DFT results

With r2SCAN, we obtain for orthorhombic Er-Ni-Ga compound ErNiGa4 in Cmcm, No. 63 a reflectance (450 nm) of 60 %, a reflectance (550 nm) of 60 %, a reflectance (633 nm) of 61 % and a reflectance (650 nm) of 62 %.
With r2SCAN, we obtain for rhombohedral Y8C3OSe4 in R-3m, No. 166 a reflectance (450 nm) of 28 %, a reflectance (550 nm) of 30 %, a reflectance (633 nm) of 29 % and a reflectance (650 nm) of 28 %.
Calculations on tetragonal Zr-Co-Zn compound Zr5CoZn4 in P4/mmm, No. 123 with r2SCAN yield a reflectance (450 nm) of 50 %, a reflectance (550 nm) of 53 %, a reflectance (633 nm) of 54 % and a reflectance (650 nm) of 54 %.
Calculations on tetragonal Mn-Fe-Rh compound MnFe2Rh3 in P4/mmm, No. 123 with r2SCAN yield a reflectance (450 nm) of 57 %, a reflectance (550 nm) of 60 %, a reflectance (633 nm) of 59 % and a reflectance (650 nm) of 59 %.
Calculations on rhombohedral Y2PTe in R3m, No. 160 with r2SCAN+rVV10 yield a reflectance (450 nm) of 31 %, a reflectance (550 nm) of 32 %, a reflectance (633 nm) of 37 % and a reflectance (650 nm) of 36 %.
Calculations on NbRhIrZn in F-43m with r2SCAN yield a reflectance (450 nm) of 53 %, a reflectance (550 nm) of 48 %, a reflectance (633 nm) of 51 % and a reflectance (650 nm) of 50 %.
Calculations on LaIn7 in Fm-3m with r2SCAN yield a reflectance (450 nm) of 75 %, a reflectance (550 nm) of 80 %, a reflectance (633 nm) of 82 % and a reflectance (650 nm) of 81 %.
Calculations on tetragonal Ti-Ta-Ru compound Ti3TaRu2 in P4/mmm, No. 123 with r2SCAN yield a reflectance (450 nm) of 56 %, a reflectance (550 nm) of 58 %, a reflectance (633 nm) of 58 % and a reflectance (650 nm) of 57 %.
Calculations on rhombohedral Mg-Pd-Al compound MgPd6Al8 in R-3, No. 148 with r2SCAN yield a reflectance (450 nm) of 40 %, a reflectance (550 nm) of 52 %, a reflectance (633 nm) of 50 % and a reflectance (650 nm) of 50 %.
With r2SCAN, we obtain for rhombohedral nickel gold arsenide Ni3AuAs8 in R-3, No. 148 a reflectance (450 nm) of 63 %, a reflectance (550 nm) of 61 %, a reflectance (633 nm) of 59 % and a reflectance (650 nm) of 59 %.
With r2SCAN, we obtain for orthorhombic Ni2SiP in Pmmn, No. 59 a reflectance (450 nm) of 48 %, a reflectance (550 nm) of 50 %, a reflectance (633 nm) of 54 % and a reflectance (650 nm) of 54 %.
With r2SCAN, we obtain for LaGa2Al6 in P4/mmm a reflectance (450 nm) of 76 %, a reflectance (550 nm) of 74 %, a reflectance (633 nm) of 75 % and a reflectance (650 nm) of 75 %.
With r2SCAN, we obtain for hexagonal Co-Ni-Sn compound CoNi6Sn in P-6m2, No. 187 a reflectance (450 nm) of 60 %, a reflectance (550 nm) of 67 %, a reflectance (633 nm) of 68 % and a reflectance (650 nm) of 68 %.
With r2SCAN, we obtain for tetragonal Cu-Ga compound CuGa5 in I4/mcm, No. 140 a reflectance (450 nm) of 84 %, a reflectance (550 nm) of 84 %, a reflectance (633 nm) of 83 % and a reflectance (650 nm) of 83 %.
Calculations on rhombohedral Bi4SeS2 in R-3m, No. 166 with r2SCAN+rVV10 yield a reflectance (450 nm) of 53 %, a reflectance (550 nm) of 45 %, a reflectance (633 nm) of 42 % and a reflectance (650 nm) of 42 %.
Calculations on tetragonal barium hafnium niobium oxide Ba4HfNb9O18 in P4/mmm, No. 123 with r2SCAN yield a reflectance (450 nm) of 23 %, a reflectance (550 nm) of 37 %, a reflectance (633 nm) of 35 % and a reflectance (650 nm) of 34 %.